First-principles data

We ran DFT (PBEsol) on the (010) surface of La4Bi2AsN2 (space group C2/m) (4.2 Å film) and found that its specific surface energy is 0.72 J m-2. We ran r2SCAN+rVV10 on the Sc2SbSe (100) surface (space group Pnma, No. 62) (16.9 Å film) and found that its specific surface energy is 1.40 J m-2. When the (101) surface of V5Cr4Zn (space group P4/mmm) (5.7 Å film) is calculated with r2SCAN+rVV10, the specific surface energy is 3.42 J m-2. When the (100) surface of NiPS (space group Pca21) (10.9 Å film) is calculated with HSE06 hybrid DFT (remark: doubtful: it includes the strain energy of another functional's geometry), the specific surface energy is 0.26 J m-2. We ran r2SCAN+rVV10 on the intermetallic Pd2AuCu3 (110) surface (space group P4/mmm, No. 123) (6.4 Å film) and found that its specific surface energy is 1.76 J m-2. When the intermetallic Y3ScAl4 (110) surface (space group P4/mmm, No. 123) (4.9 Å film) is calculated with HSE06 hybrid DFT (remark: doubtful: it includes the strain energy of another functional's geometry), the specific surface energy is 1.15 J m-2. When the intermetallic Fe4PtNi (110) surface (space group Pmmm, No. 47) (8.3 Å film) is calculated with r2SCAN meta-GGA, the specific surface energy is 2.10 J m-2. When the intermetallic CoPt3 (11-20) surface (space group R-3m, No. 166) (5.4 Å film) is calculated with HSE12s (remark: doubtful: it includes the strain energy of another functional's geometry), the specific surface energy is 2.16 J m-2. When the (10-10) surface of MnCu4In (space group P63mc) (8.4 Å film) is calculated with HSE06 hybrid DFT (remark: doubtful: it includes the strain energy of another functional's geometry), the specific surface energy is 1.30 J m-2. When the (10-10) surface of Y3Rh2NiIn3 (space group P-62m) (6.4 Å film) is calculated with r2SCAN meta-GGA, the specific surface energy is 1.42 J m-2. When the (110) surface of Zr2Ta2Rh (space group I4/mmm) (4.7 Å film) is calculated with r2SCAN+D3(BJ)+SOC, the specific surface energy is 2.40 J m-2. We ran DFT-LDA on the intermetallic Ti3Al (100) surface (space group I4/mmm, No. 139) (5.9 Å film) (remark: doubtful: it includes the strain energy of another functional's geometry) and found that its specific surface energy is 2.10 J m-2. When the intermetallic TiNb4Mo5 (110) surface (space group P4/mmm, No. 123) (9.0 Å film) is calculated with DFT (PBEsol), the specific surface energy is 2.70 J m-2. We ran r2SCAN meta-GGA on a (001)-oriented surface of cobalt ruthenium phosphide CoRuP2 (space group P21/m, No. 11) (5.8 Å film) and found that its specific surface energy is 1.77 J m-2. When the intermetallic LaGa2Al4 (100) surface (space group Cmmm, No. 65) (10.6 Å film) is calculated with PET-OMAD-S (machine-learned potential), the specific surface energy is 0.80 J m-2. We ran PET-OMat-S+D3(BJ) (machine-learned potential) on a (110)-oriented surface of strontium manganese tin oxide Sr2Mn2SnO8 (space group C2/m, No. 12) (5.2 Å film) and found that its specific surface energy is 0.98 J m-2. When the Cu2GaAsSe4 (100) surface (space group I-42m, No. 121) (8.5 Å film) is calculated with r2SCAN+D3(BJ)+SOC (remark: doubtful: it includes the strain energy of another functional's geometry), the specific surface energy is 0.67 J m-2. We ran MACE-MPA-0 (machine-learned potential) on the intermetallic Ag2Cu7 (110) surface (space group Immm, No. 71) (4.2 Å film) and found that its specific surface energy is 1.06 J m-2. When the intermetallic BaRh2Zn (11-20) surface (space group R3m, No. 160) (4.4 Å film) is calculated with DFT (PBEsol), the specific surface energy is 1.26 J m-2. We ran DFT-LDA on a (0001)-oriented surface of indium selenide In2Se (space group P63/mmc, No. 194) (11.3 Å film) (remark: doubtful: it includes the strain energy of another functional's geometry) and found that its specific surface energy is 0.39 J m-2. When the LaPtSbO6 (11-20) surface (space group P312, No. 149) (5.3 Å film) is calculated with MACE-MPA-0+D3(BJ) (machine-learned potential), the specific surface energy is 1.45 J m-2. We ran vdW-DF2 on the intermetallic ZrPt6Zn5 (010) surface (space group Cmmm, No. 65) (18.0 Å film) (remark: doubtful: it includes the strain energy of another functional's geometry) and found that its specific surface energy is 0.84 J m-2. When the LaAgOSe (100) surface (space group P4/nmm, No. 129) (8.2 Å film) is calculated with HSE06 hybrid DFT, the specific surface energy is 0.79 J m-2. When a (100)-oriented surface of strontium chromium oxide Sr3Cr2O8 (space group C2, No. 5) (4.3 Å film) is calculated with PET-OMat-S (machine-learned potential), the specific surface energy is 0.70 J m-2.